Computed values

The etch step (*O)SiF3 + Cl(g) → *O• + SiClF3(g) (Cl• breaking the last Si-O back bond, from the Si side; once the site has reacted with 2 HF) on crystalline SiO2 in the α-cristobalite form, (101) face, with 4.9 F atoms/nm² (in-plane supercell area: 1.63 nm2) was studied in transition-state theory on HSE06-D3(BJ)//r²SCAN+rVV10 with a CCSD(T) cluster correction (remark: this method missed its lab check on barriers; semilocal DFT tends to lower or remove radicals' barriers; without the halogen atom's spin-orbit coupling), where its log10 r (r in s⁻¹ per free site) from the gas phase at 1 Torr, 25 °C equals -27.6, its log10 r (r in s⁻¹ per free site) from the gas phase at 1 Torr, 250 °C equals -14.0 and its log10 r (r in s⁻¹ per free site) from the gas phase at 1 Torr, 600 °C equals -6.7. The ligand transfer F* + B(CH3)3 → CH3* + BF(CH3)2, which hands CH3 to a top La atom (originally bonded to 9 F) on LaF3(0001) (1.33 nm² cell) was studied in transition-state theory on ωB97M-V//r²SCAN+rVV10 (remark: r2SCAN+rVV10 missed its lab check on barriers; a higher saddle may lie on the way; a lower path may exist; the barrier may be largely the molecule's release from another site; the products lie above the transition state; the saddle covers only a later part of the step), where its log10 r (r in s⁻¹ per free site) from the gas phase at 1 Torr, 150 °C equals -15.1, its log10 r (r in s⁻¹ per free site) from the gas phase at 1 Torr, 250 °C equals -12.1, its log10 r (r in s⁻¹ per free site) from the gas phase at 1 Torr, 350 °C equals -10.1, its common logarithm of the elementary-step rate constant in s⁻¹ at 150 °C, referenced to the adsorbed state equals -9.8, its common logarithm of the elementary-step rate constant in s⁻¹ at 250 °C, referenced to the adsorbed state equals -5.3 and its common logarithm of the elementary-step rate constant in s⁻¹ at 350 °C, referenced to the adsorbed state equals -2.2. Within transition-state theory on rev-vdW-DF2//r²SCAN+rVV10, the ligand transfer Cl* + Ga(CH3)3 → CH3* + GaCl(CH3)2, which hands CH3 to a top Hf atom (originally bonded to 4 O and 3 Cl) on chlorinated m-HfO2(-111), Cl areal density 9.2 × 10¹⁴ cm⁻² (in-plane supercell area: 1.31 nm2) (remark: r2SCAN+rVV10 missed its lab check on barriers; a lower path may exist; includes the strain of a crowded layer; the saddle may be that of another motion) is found to have a log10 r (r in s⁻¹ per free site) from the gas phase at 1 Torr, 150 °C of -14.7, a log10 r (r in s⁻¹ per free site) from the gas phase at 1 Torr, 250 °C of -12.2, a log10 r (r in s⁻¹ per free site) from the gas phase at 1 Torr, 350 °C of -10.5, a common logarithm of the elementary-step rate constant in s⁻¹ at 150 °C, referenced to the adsorbed state of -7.0, a common logarithm of the elementary-step rate constant in s⁻¹ at 250 °C, referenced to the adsorbed state of -3.7 and a common logarithm of the elementary-step rate constant in s⁻¹ at 350 °C, referenced to the adsorbed state of -1.5. Within transition-state theory on rev-vdW-DF2//r²SCAN+rVV10, the etch step (*Si)2(*SiH)SiI + I2(g) → (*Si)(*SiH)SiI2 + *SiI (I2 breaking the Si-Si back bond) on hydrogen-passivated Si(100)-2×1 surface with one hydrogen atom on each dimer atom (lateral cell size: 1.18 nm²) (remark: r2SCAN+rVV10 missed its lab check on barriers; a lower path may exist) is found to have a log₁₀ of the barrier-crossing rate (s⁻¹ per free site) from the gas phase at 25 °C and 1 Torr of -16.0, a log₁₀ of the barrier-crossing rate (s⁻¹ per free site) from the gas phase at 250 °C and 1 Torr of -8.4, a log₁₀ of the barrier-crossing rate (s⁻¹ per free site) from the gas phase at 600 °C and 1 Torr of -4.3, a decadic logarithm of the barrier-crossing rate constant in s⁻¹ from the adsorbed state at 25 °C of -12.6, a decadic logarithm of the barrier-crossing rate constant in s⁻¹ from the adsorbed state at 250 °C of -1.9 and a decadic logarithm of the barrier-crossing rate constant in s⁻¹ from the adsorbed state at 600 °C of 3.7. Within transition-state theory on rev-vdW-DF2//r²SCAN+rVV10, the etch step *Ga + *OH + HBr(g) → *Ga-Br + H2O(g) (HBr turning OH into H2O) on GaN(0001) with a mixed termination of 75% Ga–OH and 25% Ga–H2O (in-plane supercell area: 1.05 nm2) (remark: not checked against measurements; a higher saddle may lie on the way; other bonds change too; the polar slab has an unscreened field; the products lie above the transition state; the saddle covers only a later part of the step; the saddle may be that of another motion; the surface is metastable, as it has a lower form) is found to have a log10 r (r in s⁻¹ per free site) from the gas phase at 1 Torr, 600 °C of 3.4, a log10 of the rate constant for crossing the barrier from the initial state, in s⁻¹, at 25 °C of 7.2, a log10 of the rate constant for crossing the barrier from the initial state, in s⁻¹, at 250 °C of 9.3 and a log10 of the rate constant for crossing the barrier from the initial state, in s⁻¹, at 600 °C of 10.5. Within transition-state theory on r²SCAN+rVV10, the reaction O-GaCl2* + H2O → O-GaCl(OH)* + HCl (co-reactant's ligand exchange; following O-H* + GaCl3 → O-GaCl2* + HCl; the grafted Ga is bonded to one O and two OH of the surface) on hydroxylated β-Ga2O3(010) surface (5.8 terminal OH nm⁻², 5.8 bridging OH nm⁻²) (1.37 nm² simulation cell) (remark: this method missed its lab check on barriers; the barrier may be largely the molecule's release from another site; the saddle may be that of another motion) is found to have a log10 r (r in s⁻¹ per free site), from the gas phase at 1 Torr and 200 °C of -2.6, a log10 r (r in s⁻¹ per free site), from the gas phase at 1 Torr and 300 °C of -1.9, a log10 r (r in s⁻¹ per free site), from the gas phase at 1 Torr and 400 °C of -1.5, a log k (base 10, s⁻¹) referenced to the adsorbed state, T = 100 °C of -4.4, a log k (base 10, s⁻¹) referenced to the adsorbed state, T = 200 °C of -0.9 and a log k (base 10, s⁻¹) referenced to the adsorbed state, T = 300 °C of 1.3. Within transition-state theory on HSE06-D3(BJ)//r²SCAN+rVV10, the reaction H2(g) + Cl* → H* + HCl(g) (exchange with a surface group; the molecule's H atom bonds to the surface group's Cl atom, and the rest of the molecule stays on the surface) at a surface In atom on otherwise clean InAs(110) surface (with an H-terminated As neighbour, 1.57 nm² supercell) (remark: not checked against measurements; a lower path may exist) is found to have a log10 r (r in s⁻¹ per free site), from the gas phase at 1 Torr and 400 °C of -7.9, a log10 r (r in s⁻¹ per free site), from the gas phase at 1 Torr and 550 °C of -5.7 and a log10 r (r in s⁻¹ per free site), from the gas phase at 1 Torr and 700 °C of -4.2. The etch step (*N)2(*NH)SiH + HF(g) → (*N)2SiHF···*NH2 (HF adding across the Si-N back bond (to *NH)) on β-Si3N4(0001) with 6.0 Si-H and 6.0 NH per 100 Å² (lateral cell size: 1.50 nm²) was studied in transition-state theory on HSE06-D3(BJ)//r²SCAN+rVV10 (remark: r2SCAN+rVV10 missed its lab check on barriers), where its log₁₀ of the barrier-crossing rate (s⁻¹ per free site) from the gas phase at 25 °C and 1 Torr equals -10.4, its log₁₀ of the barrier-crossing rate (s⁻¹ per free site) from the gas phase at 250 °C and 1 Torr equals -5.0, its log₁₀ of the barrier-crossing rate (s⁻¹ per free site) from the gas phase at 600 °C and 1 Torr equals -2.1, its decadic logarithm of the barrier-crossing rate constant in s⁻¹ from the adsorbed state at 25 °C equals -7.6, its decadic logarithm of the barrier-crossing rate constant in s⁻¹ from the adsorbed state at 250 °C equals 0.9 and its decadic logarithm of the barrier-crossing rate constant in s⁻¹ from the adsorbed state at 600 °C equals 5.3. Within transition-state theory on ωB97M-V//r²SCAN+rVV10, the ligand transfer F* + TiCl4 → Cl* + TiFCl3, which hands Cl to a top Al atom (originally bonded to 5 F) on glassy AlF3 (in-plane supercell area: 1.39 nm2) (remark: r2SCAN+rVV10 missed its lab check on barriers; a lower path may exist; one site of one small amorphous model; the barrier may be largely the molecule's release from another site; the products lie above the transition state) is found to have a log10 r (r in s⁻¹ per free site) from the gas phase at 1 Torr, 150 °C of 1.4, a log10 r (r in s⁻¹ per free site) from the gas phase at 1 Torr, 250 °C of 1.3, a log10 r (r in s⁻¹ per free site) from the gas phase at 1 Torr, 350 °C of 1.3, a common logarithm of the elementary-step rate constant in s⁻¹ at 150 °C, referenced to the adsorbed state of 4.0, a common logarithm of the elementary-step rate constant in s⁻¹ at 250 °C, referenced to the adsorbed state of 5.5 and a common logarithm of the elementary-step rate constant in s⁻¹ at 350 °C, referenced to the adsorbed state of 6.6. The reaction Si3H8(g) → Si2H5* + SiH3* (dissociative adsorption) at the two atoms of one dimer (bare Ge and bare Ge) on Cl/Ge(001)-(2×1), Cl-covered everywhere but the reaction site (2.56 nm² simulation cell) was studied in transition-state theory on RPBE//r²SCAN+rVV10 (remark: r2SCAN+rVV10 missed its lab check on barriers; one fragment hasn't reached its own site), where its log10 r (r in s⁻¹ per free site), from the gas phase at 1 Torr and 300 °C equals -9.5. Within transition-state theory on r²SCAN+rVV10, the etch step NF3(g) → F (on 1 Ti) + F (on 2 Ti) + NF (on 1 O), which frees NOF, with the surface's Ti-O and Ti-O parted (NF3 breaking its N-F bond) on bare anatase TiO2(101) (1.16 nm² cell) (remark: not checked against measurements) is found to have a log10 r (r in s⁻¹ per free site) from the gas phase at 1 Torr, 25 °C of -2.0, a log10 r (r in s⁻¹ per free site) from the gas phase at 1 Torr, 250 °C of -0.4, a log10 r (r in s⁻¹ per free site) from the gas phase at 1 Torr, 600 °C of 0.6, a common logarithm of the elementary-step rate constant in s⁻¹ at 25 °C, referenced to the adsorbed state of 2.4, a common logarithm of the elementary-step rate constant in s⁻¹ at 250 °C, referenced to the adsorbed state of 6.6 and a common logarithm of the elementary-step rate constant in s⁻¹ at 600 °C, referenced to the adsorbed state of 9.0. Within transition-state theory on rev-vdW-DF2//r²SCAN+rVV10, the reaction O-H* + AlMe3 → O-AlMe2* + CH4 (first ligand exchange) on AlN(10-10), with one OH on each top Al and one H on each top N (0.93 nm² cell) (remark: r2SCAN+rVV10 missed its lab check on barriers) is found to have a log10 of the barrier-crossing rate in s⁻¹ per vacant site from the gas phase at 400 °C and 1 Torr of 4.0, a decadic logarithm of the unimolecular rate constant (s⁻¹) for reaction of the adsorbed complex at 100 °C of 5.1, a decadic logarithm of the unimolecular rate constant (s⁻¹) for reaction of the adsorbed complex at 200 °C of 6.7, a decadic logarithm of the unimolecular rate constant (s⁻¹) for reaction of the adsorbed complex at 300 °C of 7.8 and a decadic logarithm of the unimolecular rate constant (s⁻¹) for reaction of the adsorbed complex at 400 °C of 8.5. The reaction SiH3Cl(g) → SiH2Cl* + H* (dissociative adsorption; SiH2Cl goes to the Ge atom and H to the Sn atom) at the two atoms of one dimer (bare Ge and bare Sn) on H/Ge(001)-(2×1), H-covered everywhere but the reaction site (2.56 nm² simulation cell) was studied in transition-state theory on RPBE//r²SCAN+rVV10 (remark: r2SCAN+rVV10 missed its lab check on barriers), where its log10 r (r in s⁻¹ per free site), from the gas phase at 1 Torr and 300 °C equals -6.8, its log10 r (r in s⁻¹ per free site), from the gas phase at 1 Torr and 400 °C equals -5.5 and its log10 r (r in s⁻¹ per free site), from the gas phase at 1 Torr and 500 °C equals -4.5. Within transition-state theory on RPBE//r²SCAN+rVV10, the etch step PF3(g) → F (on 1 Si) + PF2 (on 1 Ge) (PF3 breaking its P-F bond) on bare Si0.5Ge0.5(100) surface, buckled-dimer p(2×2) phase (lateral cell size: 1.22 nm²) (remark: not checked against measurements; a higher saddle may lie on the way; one random arrangement of the alloy) is found to have a log₁₀ of the barrier-crossing rate (s⁻¹ per free site) from the gas phase at 25 °C and 1 Torr of -7.2, a log₁₀ of the barrier-crossing rate (s⁻¹ per free site) from the gas phase at 250 °C and 1 Torr of -3.5, a log₁₀ of the barrier-crossing rate (s⁻¹ per free site) from the gas phase at 600 °C and 1 Torr of -1.3 and a decadic logarithm of the barrier-crossing rate constant in s⁻¹ from the adsorbed state at 25 °C of 2.5. The ligand transfer F* + SiCl2(CH3)2 → Cl* + SiFCl(CH3)2, which hands Cl to a top Ca atom (originally bonded to 7 F) on CaF2(111) (1.52 nm² cell) was studied in transition-state theory on r²SCAN+rVV10 (remark: this method missed its lab check on barriers; a lower path may exist), where its log10 r (r in s⁻¹ per free site) from the gas phase at 1 Torr, 150 °C equals -0.8, its log10 r (r in s⁻¹ per free site) from the gas phase at 1 Torr, 250 °C equals -0.7, its log10 r (r in s⁻¹ per free site) from the gas phase at 1 Torr, 350 °C equals -0.5, its common logarithm of the elementary-step rate constant in s⁻¹ at 150 °C, referenced to the adsorbed state equals 6.0, its common logarithm of the elementary-step rate constant in s⁻¹ at 250 °C, referenced to the adsorbed state equals 7.1 and its common logarithm of the elementary-step rate constant in s⁻¹ at 350 °C, referenced to the adsorbed state equals 7.8. Within transition-state theory on RPBE//r²SCAN+rVV10, the ligand transfer F* + SiHCl(CH3)2 → H* + SiFCl(CH3)2, which hands H to a top In atom (originally bonded to 6 F) on (01-12) surface of InF3 (in-plane supercell area: 1.17 nm2) (remark: r2SCAN+rVV10 missed its lab check on barriers; other bonds change too) is found to have a log10 r (r in s⁻¹ per free site) from the gas phase at 1 Torr, 150 °C of -6.2, a log10 r (r in s⁻¹ per free site) from the gas phase at 1 Torr, 250 °C of -4.9 and a log10 r (r in s⁻¹ per free site) from the gas phase at 1 Torr, 350 °C of -4.0. The ligand transfer F* + SOCl2 → Cl* + SOFCl, which hands Cl to a top Zn atom (originally bonded to 5 F) on ZnF2(110) (1.65 nm² cell) was studied in transition-state theory on HSE06-D3(BJ)//r²SCAN+rVV10 (remark: r2SCAN+rVV10 missed its lab check on barriers; a lower path may exist), where its log10 r (r in s⁻¹ per free site) from the gas phase at 1 Torr, 150 °C equals 0.7, its log10 r (r in s⁻¹ per free site) from the gas phase at 1 Torr, 250 °C equals 0.7, its log10 r (r in s⁻¹ per free site) from the gas phase at 1 Torr, 350 °C equals 0.8, its common logarithm of the elementary-step rate constant in s⁻¹ at 150 °C, referenced to the adsorbed state equals 3.1, its common logarithm of the elementary-step rate constant in s⁻¹ at 250 °C, referenced to the adsorbed state equals 5.0 and its common logarithm of the elementary-step rate constant in s⁻¹ at 350 °C, referenced to the adsorbed state equals 6.3. Within transition-state theory on HSE06-D3(BJ)//r²SCAN+rVV10, the reaction SbH3(g) → SbH2* + H* (dissociative adsorption; SbH2 goes to the In atom and H to the P atom) at the two atoms of one dimer (bare In and bare P) on clean InP(001)-2×4 with heterodimers (computational cell spanning 2.77 nm^2) (remark: r2SCAN+rVV10 missed its lab check on barriers) is found to have a log10 of the barrier-crossing rate in s⁻¹ per vacant site from the gas phase at 400 °C and 1 Torr of 1.6, a log10 of the barrier-crossing rate in s⁻¹ per vacant site from the gas phase at 550 °C and 1 Torr of 1.9, a log10 of the barrier-crossing rate in s⁻¹ per vacant site from the gas phase at 700 °C and 1 Torr of 2.1, a decadic logarithm of the unimolecular rate constant (s⁻¹) for reaction of the adsorbed complex at 400 °C of 6.0, a decadic logarithm of the unimolecular rate constant (s⁻¹) for reaction of the adsorbed complex at 550 °C of 7.1 and a decadic logarithm of the unimolecular rate constant (s⁻¹) for reaction of the adsorbed complex at 700 °C of 7.9. Within transition-state theory on r²SCAN+rVV10, the etch step O3(g) → O (on 1 S) + O2 (near the surface, with no covalent bond to it) (O3 breaking its O-O bond) on single WS2 layer (in-plane supercell area: 1.39 nm2) (remark: not checked against measurements; a spin crossing wasn't calculated) is found to have a log10 r (r in s⁻¹ per free site) from the gas phase at 1 Torr, 25 °C of -4.9, a log10 r (r in s⁻¹ per free site) from the gas phase at 1 Torr, 250 °C of -1.5, a log10 r (r in s⁻¹ per free site) from the gas phase at 1 Torr, 600 °C of 0.5, a common logarithm of the elementary-step rate constant in s⁻¹ at 25 °C, referenced to the adsorbed state of 1.7, a common logarithm of the elementary-step rate constant in s⁻¹ at 250 °C, referenced to the adsorbed state of 6.5 and a common logarithm of the elementary-step rate constant in s⁻¹ at 600 °C, referenced to the adsorbed state of 9.0. Within transition-state theory on r²SCAN+rVV10, the reaction C2H2(g) → C2H2* (addition to dangling bonds; one C atom bonds to the bare site) at a bare C atom on otherwise H-terminated diamond(001)-(2×1) surface (with an H-terminated C neighbour, 1.01 nm² supercell) (remark: this method missed its lab check on barriers) is found to have a log10 r (r in s⁻¹ per free site), from the gas phase at 1 Torr and 700 °C of 3.3, a log10 r (r in s⁻¹ per free site), from the gas phase at 1 Torr and 900 °C of 3.4 and a log10 r (r in s⁻¹ per free site), from the gas phase at 1 Torr and 1100 °C of 3.5. The reaction O-SiMe2(NMe2)* + H2O → O-SiMe2(OH)* + HNMe2 (co-reactant's ligand exchange; following O-H* + SiMe2(NMe2)2 → O-SiMe2(NMe2)* + HNMe2; the grafted Si is bonded to one O of the surface) on amorphous InGaZnO4 with 6.9 × 10¹⁴ OH groups/cm² (computational cell spanning 1.16 nm^2) was studied in transition-state theory on HSE06-D3(BJ)//r²SCAN+rVV10 (remark: r2SCAN+rVV10 missed its lab check on barriers; a higher saddle may lie on the way; one patch of a glass that a learned potential made), where its log10 of the barrier-crossing rate in s⁻¹ per vacant site from the gas phase at 100 °C and 1 Torr equals -4.1, its log10 of the barrier-crossing rate in s⁻¹ per vacant site from the gas phase at 200 °C and 1 Torr equals -2.9, its log10 of the barrier-crossing rate in s⁻¹ per vacant site from the gas phase at 300 °C and 1 Torr equals -2.2, its log10 of the barrier-crossing rate in s⁻¹ per vacant site from the gas phase at 400 °C and 1 Torr equals -1.6, its log10 of the rate constant of crossing the barrier from an intermediate in s⁻¹, 100 °C equals -1.0 and its log10 of the rate constant of crossing the barrier from an intermediate in s⁻¹, 200 °C equals 1.8. The etch step ClF3(g) → ClF2 (near the surface, with no covalent bond to it) + F (on 1 Se), where the ClF2 is held as an anion (ClF3 breaking its Cl-F bond) on monolayer MoSe2 (1.51 nm² cell) was studied in transition-state theory on r²SCAN+rVV10 (remark: not checked against measurements), where its log₁₀ of the barrier-crossing rate (s⁻¹ per free site) from the gas phase at 250 °C and 1 Torr equals 3.7, its log₁₀ of the barrier-crossing rate (s⁻¹ per free site) from the gas phase at 600 °C and 1 Torr equals 3.3, its decadic logarithm of the barrier-crossing rate constant in s⁻¹ from the adsorbed state at 25 °C equals 9.0, its decadic logarithm of the barrier-crossing rate constant in s⁻¹ from the adsorbed state at 250 °C equals 10.6 and its decadic logarithm of the barrier-crossing rate constant in s⁻¹ from the adsorbed state at 600 °C equals 11.5. Within transition-state theory on rev-vdW-DF2//r²SCAN+rVV10, the etch step (*N)(*O)2Si(OH) + H2O(g) → (*O)2Si(OH)2 + *NH (H2O breaking the Si-N back bond, with a neighbouring group of the surface as the proton's relay) on amorphous Si2N2O surface bearing 1.7 NH2 groups, 3.4 OH groups and 3.4 NH groups per square nanometer (at the Si atom initially coordinated to three O at 1.62, 1.63 and 1.63 Å and one N at 1.71 Å, breaking the 1.71 Å bond, 1.18 nm² supercell) (remark: r2SCAN+rVV10 missed its lab check on barriers; a higher saddle may lie on the way; a lower path may exist; its edge-sharing tetrahedra may be unusually reactive; one patch of a glass that a learned potential made; one site of one small amorphous model; the surface is metastable, as it has a lower form) is found to have a log₁₀ of the barrier-crossing rate (s⁻¹ per free site) from the gas phase at 250 °C and 1 Torr of -1.7, a log₁₀ of the barrier-crossing rate (s⁻¹ per free site) from the gas phase at 600 °C and 1 Torr of -0.6, a decadic logarithm of the barrier-crossing rate constant in s⁻¹ from the adsorbed state at 25 °C of -6.9, a decadic logarithm of the barrier-crossing rate constant in s⁻¹ from the adsorbed state at 250 °C of 1.3 and a decadic logarithm of the barrier-crossing rate constant in s⁻¹ from the adsorbed state at 600 °C of 5.6. Within transition-state theory on rev-vdW-DF2//r²SCAN+rVV10, the etch step CCl4(g) → CCl3 (near the surface, with no covalent bond to it) + Cl (on 1 Al), with the surface's Al-O formed, where the CCl3 is held as a cation (CCl4 breaking its C-Cl bond) on amorphous Al2O3 (bare surface) (lateral cell size: 1.11 nm²) (remark: not checked against measurements; one patch of a glass that a learned potential made) is found to have a log₁₀ of the barrier-crossing rate (s⁻¹ per free site) from the gas phase at 250 °C and 1 Torr of 4.3, a log₁₀ of the barrier-crossing rate (s⁻¹ per free site) from the gas phase at 600 °C and 1 Torr of 3.3, a decadic logarithm of the barrier-crossing rate constant in s⁻¹ from the adsorbed state at 25 °C of 8.1, a decadic logarithm of the barrier-crossing rate constant in s⁻¹ from the adsorbed state at 250 °C of 10.0 and a decadic logarithm of the barrier-crossing rate constant in s⁻¹ from the adsorbed state at 600 °C of 11.0.